First-principles data

Crystal; System; Theory; Remark; ³⁹K hyperfine tensor eigenvalue smallest in magnitude [MHz]; Potassium-39 hyperfine principal value, middle by magnitude [MHz]; ³⁹K hyperfine tensor eigenvalue largest in magnitude [MHz]
zincite (ZnO); K on Zn's site, charge 0, spin 1/2, about Cs symmetry, nucleus: K with 5 O at 2.39 to 3.16 Å, part of the defect, 2.39 Å from the atom with the most spin; HSE; the isotropic part lacks core polarization; 1.36; 1.36; 14.4